Computed values

With PET-MAD-S 1.6 (machine-learned potential), we obtain for CdHgZn₂Te₄ (space group Pm, No. 6) a bulk modulus of 42 GPa.
Calculations on Rh₃Pb (space group Fmmm, No. 69) with DFT-PBEsol (remark: doubtful: it relaxed to a cell whose proportions differ from the given one's by over 8%) yield a bulk modulus of 214 GPa.
Calculations on TaNbPd₆ (space group P6̄m2, No. 187) with PET-OMat-S (machine-learned potential) yield a bulk modulus of 202 GPa.
Calculations on Mo₃Co₅ (space group Cmmm, No. 65) with DFT-PBEsol yield a bulk modulus of 284 GPa.
With PET-MAD-S 1.6+D3(BJ) (machine-learned potential), we obtain for Al₂InGaTe₂Se₂ (space group Pm, No. 6) a bulk modulus of 27 GPa.
Calculations on Sc₄In₃N₇ (space group R3, No. 146) with DFT-PBEsol yield a bulk modulus of 197 GPa.
Calculations on Pd₇In (space group I4/mmm, No. 139) with DFT-PBEsol yield a bulk modulus of 189 GPa.
Calculations on YCo₂Zn (space group R3m, No. 160) with DFT-PBEsol yield a bulk modulus of 101 GPa.
With DFT-r2SCAN, we obtain for PbCd₃Se₃S (space group Cm, No. 8) a bulk modulus of 34 GPa.
With DFT-PBEsol, we obtain for Ba₂CaRuO₆ (space group Fm3̄m, No. 225) (remark: not the ground state) a bulk modulus of 122 GPa.
Calculations on MgPb2SSe2 (space group P3m1) with DFT-PBEsol yield a bulk modulus of 59 GPa.
Calculations on CaCuBi (space group Pnma, No. 62) with DFT-PBEsol yield a bulk modulus of 55 GPa.
With PET-MAD-S 1.6 (machine-learned potential), we obtain for Y3ZnGa2 (space group P-3m1) a bulk modulus of 62 GPa.
Calculations on LaBiO₂Te (space group Fmm2, No. 42) with DFT-PBEsol yield a bulk modulus of 74 GPa.
Calculations on RbBrF (space group I4/mmm, No. 139) with DFT-HSE06 yield a bulk modulus of 19 GPa.
With PET-OMAD-S (machine-learned potential), we obtain for In₇P₆As (space group R3m, No. 160) a bulk modulus of 63 GPa.
With MACE-MPA-0 (machine-learned potential), we obtain for V₂WSi₃Ge₃ (space group C2, No. 5) a bulk modulus of 200 GPa.
With DFT-PBEsol, we obtain for BaCaIrGa (space group R3m, No. 160) a bulk modulus of 26 GPa.
Calculations on Zr2VCo2Cu (space group C2/m) with DFT-HSE06 yield a bulk modulus of 168 GPa.
With MACE-MPA-0 (machine-learned potential), we obtain for Cd₆Zn₆S₉Te₂Se (space group P31m, No. 157) a bulk modulus of 51 GPa.
With MACE-MPA-0 (machine-learned potential), we obtain for Sc₅Sb₂As₂S (space group Imm2, No. 44) a bulk modulus of 72 GPa.
Calculations on CoPt₃Se₆ (space group R3̄, No. 148) with DFT-PBEsol yield a bulk modulus of 62 GPa.
With MACE-MPA-0+D3(BJ) (machine-learned potential), we obtain for Sr8N4O (space group F-43m) a bulk modulus of 46 GPa.
With DFT-PBEsol, we obtain for MgNi₆Ga₈ (space group R3̄, No. 148) a bulk modulus of 133 GPa.
Calculations on CsKCa₂Bi₂ (space group P4mm, No. 99) with DFT-r2SCAN yield a bulk modulus of 17 GPa.
With PET-OMat-S (machine-learned potential), we obtain for Sr2Ni4Mg3Zn3 (space group Cmmm) a bulk modulus of 61 GPa.
With PET-OMat-S (machine-learned potential), we obtain for Zr₃TiCo₄Ge₄ (space group Cm, No. 8) a bulk modulus of 141 GPa.
With DFT-HSE06, we obtain for La₂CuAuIn₆ (space group Amm2, No. 38) a bulk modulus of 69 GPa.
With PET-OMAD-S (machine-learned potential), we obtain for Sr₃AuIn₃Ge₂ (space group P6̄2m, No. 189) a bulk modulus of 48 GPa.
With PET-OMat-S (machine-learned potential), we obtain for SrFeCoSi₂ (space group I4̄m2, No. 119) a bulk modulus of 73 GPa.
Calculations on Nb₅Pt (space group Cmmm, No. 65) with MACE-MPA-0 (machine-learned potential) yield a bulk modulus of 202 GPa.
With DFT-PBEsol, we obtain for La5Au (space group P4/mmm) a bulk modulus of 34 GPa.